Task: estimate the DFT-r2SCAN result for an O atom (of a hydroxyl; neighbours Zn at 2.01 Å (which has 5 O), In at 2.14 Å (5 O); H at 0.979 Å; 0.98 Å from the defect) at an O vacancy holding two H (charge +2; as one H on metal and a hydroxyl; the missing O was bonded to 2 In and 1 Ga; nearest metals Ga at 1.8 Å, In at 2.4 Å, Zn at 2.9 Å, In at 3.0 Å and In at 3.7 Å) in a-InGaZnO$_4$ (cooling rate 270 K/ps) (remark: not checked against measurements; a learned potential made the glass; without the cell's charged background, about 0.2 eV higher per unit of positive charge; with the core hole its sign may differ).
Answer: initial-state contribution to the O 1s binding energy shift from the average over O atoms in the defect-free film 0.61 eV and ΔE$_B$(O 1s, initial state) with respect to the same site in the defect-free cell 0.61 eV